With DFT (LDA), we obtain for a (110) slab of Mn-Zn compound MnZn (Pm3̄m, no. 221) (film 6.2 angstroms in thickness) a work function of 4.8 eV.

Calculations on a (100) surface slab of titanium monosilicide (~11 Å thick, outermost Ti replaced by Ta) with DFT (PBE) yield a work function of 4.1 eV.

Calculations on a (112̄0) surface slab of Si₅C (parent-cubic {110} orientation, with a thickness of about 7 Å) with PBE+D3 yield a work function of 4.8 eV.

With DFT (PBEsol), we obtain for a (111) slab of nickel disilicide (Fm3̄m, no. 225) (film 15.6 angstroms in thickness) a work function of 4.6 eV. As measured, NiSi2 (Fm-3m) has a work function of 5.03 eV.

With DFT (PBE), we obtain for a (001) slab of rutile tungsten dioxide (P4₂/mnm, no. 136) (film 4.1 angstroms in thickness) a work function of 3.2 eV. When WO2 (P21/c) is measured, the work function is 4.95 eV.

Calculations on a (112̄0) slab of AlB₃P₂As₂ (R3m, no. 160) (film 5.1 angstroms in thickness) with PBE+D3(BJ) yield a work function of 5.2 eV.

Calculations on a (111) slab of antifluorite magnesium plumbide (film 4.0 angstroms in thickness) with DFT (PBE) yield a work function of 3.6 eV.

Calculations on an isolated sheet of NbWS₄ (niobium tungsten sulfide) (Pm, no. 6) (1-layer-thick film) with PBE+D3(BJ) yield a work function of 5.9 eV.